[r2SCAN] Mg2CuAuAs2 in Pm, no. 6: average QTAIM charge of Mg = 1.64 e, average QTAIM charge of Cu = -0.44 e, average QTAIM charge of Au = -1.14 e, average QTAIM charge of As = -0.85 e
[r2SCAN] Mg2Ru7O18 in P-1, no. 2: average QTAIM charge of Mg = 1.78 e, average QTAIM charge of Ru = 2.00 e, average QTAIM charge of O = -0.98 e
[r2SCAN+rVV10] Ta3NbMoS10 in R3m, no. 160: average QTAIM charge of Ta = 1.85 e, average QTAIM charge of Nb = 1.72 e, average QTAIM charge of Mo = 1.36 e, average QTAIM charge of S = -0.86 e
[r2SCAN+rVV10] Rb2KAlAs2 in Ibam, no. 72: average QTAIM charge of Rb = 0.73 e, average QTAIM charge of K = 0.72 e, average QTAIM charge of Al = 1.91 e, average QTAIM charge of As = -2.04 e
[r2SCAN+U+rVV10] Rb2WCl4F2 in C2/m, no. 12: average QTAIM charge of Rb = 0.89 e, average QTAIM charge of W = 2.37 e, average QTAIM charge of Cl = -0.67 e, average QTAIM charge of F = -0.74 e
[r2SCAN] Tl2Zn(H2P2O7)2·2H2O in P-1, no. 2: average QTAIM charge of Tl = 0.88 e, average QTAIM charge of Zn = 1.47 e, average QTAIM charge of H = 0.66 e, average QTAIM charge of P = 3.87 e, average QTAIM charge of O = -1.50 e
[r2SCAN] AuRhF6 in R-3, no. 148: average QTAIM charge of Au = 1.51 e, average QTAIM charge of Rh = 1.86 e, average QTAIM charge of F = -0.56 e
[r2SCAN+rVV10] C20H8NiS12 in P-1: average QTAIM charge of Ni = 0.58 e, average QTAIM charge of C = -0.17 e, average QTAIM charge of H = 0.06 e, average QTAIM charge of S = 0.20 e
[r2SCAN] LaIr2Zn2B in P4/mmm, no. 123: average QTAIM charge of La = 1.58 e, average QTAIM charge of Ir = -0.75 e, average QTAIM charge of Zn = 0.01 e, average QTAIM charge of B = -0.11 e
[r2SCAN] MgMnAu2 in P4/mmm, no. 123: average QTAIM charge of Mg = 1.62 e, average QTAIM charge of Mn = 0.98 e, average QTAIM charge of Au = -1.30 e
[r2SCAN+rVV10] Cs4As3 in Cmcm, no. 63: average QTAIM charge of Cs = 0.69 e, average QTAIM charge of As = -0.92 e
[r2SCAN] BaPt2InGa in P4/nmm, no. 129: average QTAIM charge of Ba = 1.32 e, average QTAIM charge of Pt = -1.16 e, average QTAIM charge of In = 0.47 e, average QTAIM charge of Ga = 0.52 e
[r2SCAN] PdSnSb in P21/c: average QTAIM charge of Pd = -0.60 e, average QTAIM charge of Sn = 0.53 e, average QTAIM charge of Sb = 0.07 e
[r2SCAN] Ca3MgAg in P21/m: average QTAIM charge of Ca = 1.21 e, average QTAIM charge of Mg = -2.12 e, average QTAIM charge of Ag = -1.50 e
[r2SCAN+U] CuRh3O6 in Cmmm, no. 65: average QTAIM charge of Cu = 1.19 e, average QTAIM charge of Rh = 1.46 e, average QTAIM charge of O = -0.93 e
[r2SCAN+rVV10] CsTlPuSe3 in P2_1/m, no. 11: average QTAIM charge of Cs = 0.78 e, average QTAIM charge of Tl = 0.48 e, average QTAIM charge of Pu = 1.81 e, average QTAIM charge of Se = -1.02 e